Simulation summary

Calculations on Cu2Ge2MoTe5 in P-1 with r2SCAN+rVV10 yield an energy of formation of -0.02 eV/atom. With r2SCAN meta-GGA, we obtain for Ba3SrMg2Ir2O12 in Pn-3m an energy of formation of -2.31 eV/atom. With r2SCAN+rVV10, we obtain for TaNbGe2As6 in C2/m an energy of formation of -0.31 eV/atom. With r2SCAN meta-GGA, we obtain for Nb2InSn in Cm an energy of formation of -0.09 eV/atom. With r2SCAN meta-GGA, we obtain for Cu2RuO4 in P-3m1 an energy of formation of -0.71 eV/atom. With r2SCAN+U, we obtain for Ni2Rh2O5 in P1 an energy of formation of -1.05 eV/atom. With r2SCAN+rVV10, we obtain for Nb4P3N in P-6m2 an energy of formation of -1.10 eV/atom. Calculations on ZrWO4 in P21/c with r2SCAN meta-GGA yield an energy of formation of -2.90 eV/atom. Calculations on LaHfCoSi in P21/m with r2SCAN meta-GGA yield an energy of formation of -0.57 eV/atom. Calculations on BeMnAlBO6 in C2 with HSE06 hybrid DFT yield an energy of formation of -2.42 eV/atom. Calculations on ordered Cd0.5Zn0.5S in Pmc21 with HSE06 hybrid DFT yield an energy of formation of -0.86 eV/atom. With r2SCAN+rVV10, we obtain for GaSnTaS5 in P-3 an energy of formation of -0.82 eV/atom.